First-principles data

r2SCAN meta-GGA run on CaThI6 (C2/m), sheet, 2 layers finished: ionization energy = 6.71 eV